Compound & Space group & Case & Theory & Minimum effective mass of holes over all directions at the HSE06 level [m_0] & m_h* in the heaviest direction (HSE06) [m_0] & Assured m*_DOS,h (HSE06) [m_0] & Hole Fermi surface complexity factor (HSE06) & Assured HSE06 complexity factor for holes & Smallest HSE06 direct gap between the top two valence bands near the band edge [eV] \\
\hline
Cd2 Se3 Zn1 & No. 9 & carriers: holes & HSE06 & 0.67 & 0.71 & 0.92 & 1.5 & 1.5 & 0.01 \\
CuGeAsSe & Pca21 & carriers: holes & HSE06 & 0.21 & 1.00 & 0.41 & 1.0 & 1.0 & 0.11 \\
AgAsO3 & P-1 & carriers: holes & HSE06 & 1.75 & 48.47 & 5.71 & 2.7 & 2.5 & 0.01 \\